Computed values

Within r²SCAN, O_i× in ordered Hf0.75Ti0.25SSe (P-3m1, No. 164) (36 atoms per supercell, pure elements as reference) (remark: doubtful: it includes the strain energy of another functional's geometry) is found to have a defect formation energy of -1.40 eV.
Within GGA-PBEsol, V_Hg× (site 1 of 4) in ordered Cd0.2Hg0.8S0.4Se0.6 (Imm2, No. 44) (calculated in a cell of 30 atoms) is found to have a calculated gap between filled and empty levels of 0.000 eV.
Within HSE, TlMnCl3(001) (Pnma, No. 62) (7.2 Å slab) is found to have a calculated band gap of 4.20 eV.
Within PET-MAD-S 1.6 (machine-learned potential), CaMg2CdTe4 (I4/mmm, No. 139) is found to have a shear modulus (Hill average) of 27.56 GPa, a Young's modulus (Hill average) of 68.79 GPa, an elastic constant C11 of 86.50 GPa, an elastic constant C12 of 21.30 GPa, an elastic constant C13 of 25.91 GPa and an elastic constant C33 of 90.61 GPa.
CoCu (R-3m, No. 166) was studied in MS-PBEl, where its density of states within about 0.4 eV of the Fermi level equals 0.561 states/eV per atom, its spin polarisation near the Fermi level equals -46.24 % and its largest spin moment on one atom equals 1.791 μB.
MoRuAl4 (Cmmm, No. 65) was studied in GGA-PBEsol, where its density of states within about 0.4 eV of the Fermi level equals 0.857 states/eV per atom.
ordered Zn0.5Cd0.5N6 (P1, No. 1) was studied in GGA-PBEsol, where its hole mass (harmonic mean over directions) equals 3.016 m_e.
Si_Al in Mo3Al2C (P4132, No. 213) (on 1 of 8 sublattice sites) was studied in HSE, where its substitution energy equals -0.03 eV.
NbCoGe(010) (Pnma, No. 62) (5.6 Å slab) was studied in PET-OMat-S (machine-learned potential), where its surface energy equals 2.33 J/m2.
Se_P (site 2 of 2) in MgP2 (Pna21, No. 33) (on 1 of 16 sublattice sites) was studied in HSE, where its substitution energy equals 0.79 eV.
Within HSE06+D3, a sheet of ScSeCl (Pmmn) (3 layers) is found to have a calculated band gap of 2.39 eV.
V_Ni× (next to 9 Ni and 2 P) in LaNi8P2 (C2/m, No. 12) (33 atoms per supercell, pure elements as reference) was studied in optB88-vdW (remark: doubtful: it includes the strain energy of another functional's geometry), where its defect formation energy equals 1.08 eV.
SnO(010) (P212121, No. 19) (10.9 Å slab) was studied in EV93, where its electron affinity equals 3.09 eV. Experiment gives SnO (P4/nmm) an electron affinity of 3.8 eV (printed film about 4 nm thick, UPS).
Sc5SiS4 (I4/m) was studied in GGA-PBEsol, where its bulk modulus equals 102 GPa.
Within GGA-PBEsol, Ti_In in B2 PdIn (25% Ti substitution) is found to have a density of states within about 0.4 eV of the Fermi level of 0.791 states/eV per atom and a spin polarisation near the Fermi level of 19.98 %.
V_H× (site 1 of 2) in LiH3O2 (C2/m, No. 12) (48 atoms per supercell, pure elements as reference) was studied in r2SCAN+D3(BJ), where its defect formation energy equals 3.11 eV.
V_Sc× (site 3 of 3) in Mg2Sc3GaO8 (Cm, No. 8) (28 atoms per supercell, pure elements as reference) was studied in r²SCAN, where its defect formation energy equals 14.31 eV.
Within HSE, C substituting for N (site 3 of 3) in Hf5NbN6 (P-6m2) (1 in 24) is found to have a substitution energy of 1.07 eV.
Within HSE, Ti16Al15Ge (I4/mmm) is found to have a density of states within about 0.4 eV of the Fermi level of 0.559 states/eV per atom.
Sr2ZnSbP (Ima2, No. 46) was studied in r²SCAN, where its hole mass (harmonic mean over directions) equals 0.362 m_e and its energy of mixing from Sr2ZnSb2 and Sr2ZnP2 in the Ibam structure equals 39.51 meV/atom.
BaMg3 (Fm-3m, No. 225) was studied in HSE (remark: doubtful), where its mean Fermi velocity equals 3.683 10⁵ m/s.
Within LDA+U, HfVF6 (Fm-3m, No. 225) is found to have a largest spin moment on one atom of 2.249 μB.
Pb_Rh in CuRhSiS4 (Imma, No. 74) (on 1 of 4 sublattice sites) was studied in HSE, where its calculated widest gap near the Fermi level equals 0.639 eV and its calculated gap between filled and empty levels equals 0.000 eV.
FePt4Zn(110) (P4/mmm, No. 123) (3.9 Å slab) was studied in GGA-PBEsol, where its surface energy equals 2.26 J/m2.
Ga4PBiSb2 (P-42m, No. 111) was studied in HSE (remark: doubtful), where its calculated band gap equals 0.26 eV.
Within B3PW91, Sn_S (site 1 of 2) in 4H-ZnS (on 1 of 16 sublattice sites) is found to have a calculated gap between filled and empty levels of 0.000 eV.
Within BEEF-vdW, VGeO4 (I-4, No. 82) is found to have a largest spin moment on one atom of 0.915 μB.
Within r²SCAN, Cl_Br in a sheet of ZrS2Br2 (6.25% Cl substitution) (remark: doubtful: the result may have an error that comes from the set-up or the analysis) is found to have an ionization energy of 6.44 eV.
ordered CdSiAs1.5P0.5 (C2, No. 5) was studied in HISS, where its mean electron mass equals 0.29 m_e.
Within GGA-PBEsol, V_Pt× (site 3 of 4) in Ca2Pt7GaP3 (I-4m2, No. 119) (26 atoms per supercell, pure elements as reference) is found to have a defect formation energy of 1.26 eV.
Zr2TiAl3(10-10) (P63/mmc, No. 194) (9.3 Å slab) was studied in r²SCAN, where its mean distance to the nearest neighbour equals 2.786 Å, its distance between the film's outermost nuclei equals 8.155 Å and its shortest distance between two atoms equals 2.584 Å.
S_As (site 3 of 4) in In2Al5P3As4 (R3m, No. 160) (on 1 of 12 sublattice sites) was studied in HSE (remark: doubtful: it includes the strain energy of another functional's geometry), where its substitution energy equals 0.71 eV.